Computed values

zircon-type HfSiO4, titanium-boron pair (TiHf–BSi), charge -1, atom: Ti with 8 O at 2.00 to 2.65 Å, part of the defect by HSE06 ΔSCF on r2SCAN geometries (remark: such values missed their lab check, which had only other elements) → Ti 2p binding energy minus that of titanium substituting for hafnium in charge state 0 -0.54 eV
In-for-Zr substitution in amorphous Ni50Zr50, mean value over the sites sampled by DFT-r2SCAN (remark: not checked against measurements; a learned potential made the glass; only 2 sites gave a value) → substitutional formation energy referenced to bulk In and bulk Zr -0.23 eV
ZrO2 (space group P42/nmc), cleavage on the (001) plane, tetragonal structure, cut between atomic planes 0.56 Å apart, with O outermost on both sides, reconstructed in a cell of 3.60 × 7.20 Å by r2SCAN+rVV10 on r2SCAN geometries (remark: not checked against measurements) → relaxed work of separation W_sep for the lowest-energy structure found with r2SCAN (both surfaces combined) 3.26 J/m^2
reaction Ru(Me-amd)2(CO)2* → Ru(Me-amd)2(CO)* + CO* on Al-terminated RuAl(100) precovered with 1.9 CH3CH(CH2)CH3 per nm², 1.61 nm² cell, Me-amd: N,N'-dimethylacetamidinate by RPBE//rev-vdW-DF2 (remark: the saddle has no imaginary mode on a rigid slab; DFT didn't follow the whole path) → transition-state energy relative to the gas-phase reactant 1.02 eV
adsorbed Ta(CH3)3Cl2 splitting into adsorbed Ta(CH3)2Cl2 and adsorbed CH3 on the Si-terminated (10-12) facet of TaSi2, precovered with 3.9 N(CH3)2 nm⁻², 1.53 nm² of surface per periodic cell by harmonic transition-state theory on r2SCAN+rVV10//rev-vdW-DF2 (remark: the same calculation in rev-vdW-DF2 missed its lab check on clean surfaces' barriers; the layer rearranges into a higher form than its reference, and a lower one may exist; getting through the layer probably has a higher barrier; may be too fast, as any rise to the separated fragments isn't counted) → log₁₀ of the forward rate constant kf (s⁻¹) at 200 °C -15.5, log₁₀ of the forward rate constant kf (s⁻¹) at 300 °C -11.4, log₁₀ of the forward rate constant kf (s⁻¹) at 400 °C -8.6, decadic logarithm of the reactive sticking coefficient at 300 °C in the absence of blocking by the layer -24.2
C transport along the (10-11)/[1-210] symmetric tilt grain boundary in hexagonal close-packed Ru by DFT-r2SCAN (remark: this method missed its lab check) → Q ∥ [1-210] (incl. any defect formation) 1.01 eV, Q ∥ [10-1-2] (incl. any defect formation) 1.87 eV, activation energy in the easiest direction minus the bulk value -0.44 eV, ΔQ + E_seg for the direction of lowest activation energy, with ΔQ = Qgb − Q_bulk -0.89 eV
a shorted capacitor of polar (Pca21) Hf0.5Zr0.5O2 (001) between Ta-ended TaN(111) electrodes, 8 cation planes thick, ordered alloy, rock-salt TaN strained to fit the film, abrupt single-domain model, polarization counted from cubic fluorite, with 1/2 O removed and 1/2 F added for each outermost cation at its top interface, polarized away from the top interface by TASK on r2SCAN+rVV10 geometries (remark: not checked against measurements) → out-of-plane electric field in the film (negative when opposite to the polarization) 3.5 MV/cm
amorphous HfO2 on amorphous In2O3, In atom (bonded to 5 O at 2.12 to 2.31 Å; 2.9 Å from the defect's centre; 3.5 Å into the amorphous In2O3 from the interface) at an O vacancy with 2 N in place of 2 O beside it (charge +6; 0.7 Å into the amorphous In2O3 from the interface) in a stack by HSE06 ΔSCF (remark: atoms' shifts narrowly missed their lab check; one small model of the interface; includes a wider rearrangement of the stack; an unsure alignment; atoms move off their sites; the defect has rebonded away from its first site) → In 3d binding energy shift relative to the average inside the defect-free amorphous In2O3 1.26 eV